At the rev-vdW-DF2 level, the band of the antisymmetric Si-O stretch of O bonded to two Si (mixed with the rock of CH3 bonded to N; one mode per cell) at the reacting site after the step O-SiMe3* + SiH(NMe2)3 → O-SiH(NMe2)2* + SiMe3(NMe2) (earlier: SiMe3(NMe2) binds at O-H and loses NMe2 as HNMe2) on α-cristobalite SiO2(101) with 4.9 single silanols per nm² (1.6 nm² cell) (remark: not checked against measurements; the product may have lower forms) shows an integrated IR absorption intensity per cell, polarised along the surface normal of 100 km/mol.
At the rev-vdW-DF2 level, the band of the antisymmetric Mo-Cl stretch of Cl bonded to Mo (mixed with the motion of the slab's own bonds; 2 modes per cell) at the reacting site after the step Si-H* + MoOCl4 → Si-MoOCl3* + HCl on H/Si(100)-(2×1) at 1 ML coverage (one H on each dimerized Si) (in-plane cell area of 1.2 nm²) (remark: not checked against measurements; the product may have lower forms; less sure, as it couples to atoms that were held) shows an integrated IR absorption intensity per cell, polarised along the surface normal of 3.4 km/mol.